First-principles data

crystal  case  method  d<sub>min</sub>(Ge–F), q = +2 [Å]  off-centre displacement of the Ge atom at charge +2 [Å]  d<sub>min</sub>(Ge–F), q = -1 [Å]  off-centre displacement of the Ge atom at charge -1 [Å]  d<sub>min</sub>(Ge–F), q = -2 [Å]  off-centre displacement of the Ge atom at charge -2 [Å]
fluorite calcium fluoride  germanium on the calcium site  HSE06  1.78  0.42  2.20  0.78  2.33  0.57